Computed values

## AlNa3K6Sb4 (0001) (P63/mmc), a half layer of Sb termination above 3 K, from the bulk band edges
HSE06 results
electron affinity: 1.52 eV

## ZrBa5N4F2 (100) (Amm2), Ba2N termination above ZrN2, from the bulk band edges
HSE06 results
remark: The ionisation energy lies outside the usual range, so it may be wrong
electron affinity: 0.21 eV

## InSiTe (0001) (R-3m), Te termination above In, from the bulk band edges
HSE06 results
electron affinity: 4.11 eV

## ZnKSb (11-24) (P63/mmc), ZnKSb termination above ZnKSb, from the bulk band edges
HSE06 results
electron affinity: 2.57 eV

## ordered Hf0.5Ti0.5O2 (001) (I-4m2), O termination above Hf, from the bulk band edges
r²SCAN results
electron affinity: 4.25 eV

## Ba3CaPdO6 (R-3c), (10-11) surface, ending in Ba over O, from the bulk band edges
r²SCAN results
electron affinity: 1.87 eV

## YLaSe3 (100) (Pnma), Se termination above Se and La, from the bulk band edges
r2SCAN+rVV10 results
electron affinity: 5.21 eV

## lanarkite-type dilead molybdate (11-1), Pb termination above O, from the bulk band edges
r²SCAN results
electron affinity: 2.05 eV

## antiperovskite Ca3PbO (Pm-3m), (100) surface, ending in half a plane of Ca2O over CaPb, from the bulk band edges
r²SCAN results
remark: The ionisation energy lies outside the usual range, so it may be wrong
electron affinity: 1.51 eV

## BaSbO2Cl (110) (Cmcm), Ba termination above Cl, from the bulk band edges
r²SCAN results
electron affinity: 0.56 eV

## Sr3SiO5 (I4/mcm), (101) surface, ending in half a plane of O over O and Sr, from the bulk band edges
HSE06 results
electron affinity: 0.21 eV

## DySI (Pmmn), (001) surface, ending in I over Dy, from the bulk band edges
r2SCAN+rVV10 results
remark: 4f levels left out
electron affinity: 3.87 eV

## half-Heusler RuTaSb (110), RuTaSb termination above RuTaSb, from the bulk band edges
HSE06 results
electron affinity: 3.34 eV

## CaSb2O4 (100) (C2/m), Sb termination above SbO2, from the bulk band edges
r2SCAN+rVV10 results
electron affinity: 2.18 eV

## Cs2CoF6 (Fm-3m), (331) surface, ending in 2 F over Cs, from the bulk band edges
r2SCAN+U results
electron affinity: 5.73 eV

## alpha-lithium aluminum hexahydride (01-12), LiH2 termination above Li, from the bulk band edges
r²SCAN results
electron affinity: 0.89 eV